DFT results

Crystal	Case	Theory	Remark	Initial-state Ga 1s binding-energy shift (relative to its element's mean in the defect-free film) [eV]	Initial-state Ga 1s binding-energy shift (relative to the same atom without the defect) [eV]
amorphous indium gallium oxide with an atomic In:Ga ratio of 1:2	Ga atom (bonded to 5 O; to 4 O without the defect; 2.47 Å from the defect) at interstitial H (charge -1; as a hydroxyl; nearest metals Ga at 2.5 Å, In at 2.7 Å, Ga at 3.1 Å, In at 3.2 Å and Ga at 3.2 Å)	r²SCAN	not checked against measurements; a learned potential made the glass; the structure isn't a minimum in HSE06; metals trap two of the electrons, and in HSE06 such forms are almost never as stable as charge +1; includes a lasting rearrangement of the glass; without the cell's charged background, about 0.2 eV higher per unit of positive charge; with the core hole its sign may differ	-0.37	0.08
amorphous gallium zinc oxide with an atomic Ga:Zn ratio of 1:5	Ga atom (bonded to 4 O; 3.88 Å from the defect) at interstitial H (charge -1; as a hydroxyl; nearest metals Zn at 2.5 Å, Zn at 2.5 Å, Zn at 3.3 Å, Zn at 3.4 Å and Zn at 3.6 Å)	r²SCAN	not checked against measurements; a learned potential made the glass; it may ionize in a larger cell; metals trap two of the electrons, and in HSE06 such forms are almost never as stable as charge +1; without the cell's charged background, about 0.2 eV higher per unit of positive charge; with the core hole its sign may differ	-0.26	-0.10
amorphous In-Ga oxide (In:Ga = 1:1)	Ga atom (with a share of the trapped electrons; neighbours O at 1.90, 1.92 and 1.94 Å; nearest metal In at 2.65 Å; 1.74 Å from the defect) at an O vacancy with one H 3.2 Å away (charge -1; as H on metal; the missing O was bonded to 1 In and 2 Ga; the metals nearest to the vacant site are In at 1.7 Å, Ga at 1.7 Å, Ga at 2.2 Å, Ga at 2.6 Å and Ga at 3.5 Å)	r²SCAN	not checked against measurements; a learned potential made the glass; metals trap two of the electrons, and in HSE06 such forms are almost never as stable as charge +1; includes a lasting rearrangement of the glass; without the cell's charged background, about 0.2 eV higher per unit of positive charge; with the core hole its sign may differ	0.01	0.19
amorphous gallium zinc oxide with an atomic Ga:Zn ratio of 2:1	Ga atom (bonded to 4 O; 3.22 Å from the defect) at interstitial H (charge +1; as a hydroxyl; nearest metals Ga at 2.4 Å, Ga at 2.6 Å, Zn at 2.6 Å, Ga at 2.6 Å and Zn at 3.2 Å)	r²SCAN	not checked against measurements; a learned potential made the glass; without the cell's charged background, about 0.2 eV higher per unit of positive charge; with the core hole its sign may differ	-0.28	0.12
amorphous oxide with a metal composition of In:Ga:Zn = 2:1:3	Ga atom (bonded to 5 O; 3.86 Å from the defect) at an O vacancy holding one H (charge -1; as H on metal; the missing O was bonded to 1 In and 3 Zn; nearest metals Zn at 2.0 Å, Zn at 2.2 Å, In at 2.2 Å, Zn at 2.4 Å and Zn at 3.2 Å)	r²SCAN	not checked against measurements; a learned potential made the glass; it may ionize in a larger cell; metals trap two of the electrons, and in HSE06 such forms are almost never as stable as charge +1; without the cell's charged background, about 0.2 eV higher per unit of positive charge; with the core hole its sign may differ	-0.09	0.11
amorphous indium gallium oxide with an atomic In:Ga ratio of 1:5	Ga atom (neighbours O at 1.89, 1.94, 1.97 and 2.04 Å; H at 1.58 Å; nearest metal Ga at 2.96 Å; 1.58 Å from the defect) at interstitial H (charge -1; as H on metal; nearest metals Ga at 1.6 Å, Ga at 1.9 Å, Ga at 2.6 Å, Ga at 2.9 Å and Ga at 3.0 Å)	r²SCAN	not checked against measurements; a learned potential made the glass; usually not the lowest form at this charge; without the cell's charged background, about 0.2 eV higher per unit of positive charge; with the core hole its sign may differ	0.22	-0.64
amorphous oxide with a metal composition of In:Ga:Zn = 2:3:1	Ga atom (bonded to 4 O; 3.42 Å from the defect) at interstitial H (charge -1; as a hydroxyl; nearest metals Ga at 2.5 Å, In at 2.6 Å, In at 2.7 Å, In at 3.0 Å and In at 3.2 Å)	r²SCAN	not checked against measurements; a learned potential made the glass; it may ionize in a larger cell; metals trap two of the electrons, and in HSE06 such forms are almost never as stable as charge +1; without the cell's charged background, about 0.2 eV higher per unit of positive charge; with the core hole its sign may differ	-0.36	-0.04
amorphous oxide with a metal composition of In:Ga:Zn = 3:1:2	Ga atom (bonded to 4 O; 3.73 Å from the defect) at interstitial H (charge -1; as H on metal; nearest metals Ga at 1.7 Å, In at 1.9 Å, In at 2.3 Å, Zn at 3.2 Å and Ga at 3.5 Å)	r²SCAN	not checked against measurements; a learned potential made the glass; usually not the lowest form at this charge; without the cell's charged background, about 0.2 eV higher per unit of positive charge; with the core hole its sign may differ	0.07	-0.34